DFT results

Formula & Space group & System & measured & Method & Remark & Result \\
\hline
orthorhombic NiGe & Pnma & (001) in-plane biaxial strain of -2% & - & DFT-PBEsol & - & density of states within about 0.2 eV of the Fermi level 0.336 states/eV per atom; mean in-plane stress, positive in tension -4.553 GPa \\
CaFe2As2 & P-3m1 & - & CaFe2As2 (orthorhombic): ordered moment = 0.8 μB (for Fe, antiferromagnetic low-temperature phase) & DFT-HSE06 & not the ground state & density of states within about 0.2 eV of the Fermi level 0.229 states/eV per atom; spin polarisation near the Fermi level -26.37 %; largest spin moment on one atom 3.554 μB \\
TiRuW2N4 & Pmm2 & - & - & DFT-PBEsol & - & density of states within about 0.2 eV of the Fermi level 0.478 states/eV per atom \\
orthorhombic C1 Si7 & Amm2 & - & - & optB86b-vdW & - & density of states within about 0.2 eV of the Fermi level 0.082 states/eV per atom \\
tetragonal As1 Ni5 Si1 & P4/mmm & cell parameters taken from Ni5GaAs & - & DFT-HSE06 & - & density of states within about 0.2 eV of the Fermi level 0.402 states/eV per atom \\
tetragonal Al1 Au2 Zn1 & P4/mmm & cell parameters taken from MgAu2Al & - & DFT-HSE06 & - & density of states within about 0.2 eV of the Fermi level 0.213 states/eV per atom; mean Fermi velocity 12.54 10⁵ m/s \\
orthorhombic C1 Ge2 Si2 Zr1 & Imm2 & (100) in-plane biaxial strain of -3% & - & DFT-r2SCAN & - & density of states within about 0.2 eV of the Fermi level 0.307 states/eV per atom; mean in-plane stress, positive in tension -4.757 GPa \\
tetragonal Cu1 Pt2 Y1 & P4/mmm & cell parameters taken from YPt2Pd & - & DFT (LDA) & - & density of states within about 0.2 eV of the Fermi level 0.189 states/eV per atom; mean Fermi velocity 6.937 10⁵ m/s \\
tetragonal Pt1 Ru1 Sc1 Sn1 & I-4m2 & - & - & OFR2 & - & density of states within about 0.2 eV of the Fermi level 0.265 states/eV per atom; mean Fermi velocity 7.430 10⁵ m/s \\
tetragonal Ag2 Al3 Cu1 W2 & P4mm & - & - & rMS-RPBEl & - & density of states within about 0.2 eV of the Fermi level 0.550 states/eV per atom \\
hexagonal C2 Cu1 Li1 V4 & P-6m2 & cell parameters taken from V4AuCuC2 & - & DFT-PBEsol & doubtful: the average over energy may be far from the value at the Fermi level itself, and can even change the other way & density of states within about 0.2 eV of the Fermi level 0.793 states/eV per atom \\
SrNiAuZn & R3m & on the lattice of SrNiCuZn & - & SCAN+rVV10 & - & density of states within about 0.2 eV of the Fermi level 0.394 states/eV per atom; mean Fermi velocity 5.664 10⁵ m/s \\
delta-AuSn & P6_3/mmc & - & - & GAM & - & density of states within about 0.2 eV of the Fermi level 0.382 states/eV per atom; mean Fermi velocity 10.73 10⁵ m/s \\
cubic Ga1 Mg1 Pd1 Zr1 & F-43m & - & - & DFT (LDA) & - & density of states within about 0.2 eV of the Fermi level 0.412 states/eV per atom; mean Fermi velocity 5.525 10⁵ m/s \\
orthorhombic PtSi & Pnma & +1.5% biaxial strain in the (100) plane & - & DFT (LDA) & - & density of states within about 0.2 eV of the Fermi level 0.238 states/eV per atom; energy relative to the unstrained cell 6.435 meV/atom; mean in-plane stress, positive in tension 4.390 GPa \\
tetragonal Cu1 Ir1 Ni1 & I4mm & at a pressure of 7.5 GPa & - & r2SCAN+SOC & - & density of states within about 0.2 eV of the Fermi level 1.206 states/eV per atom; mean Fermi velocity 2.624 10⁵ m/s \\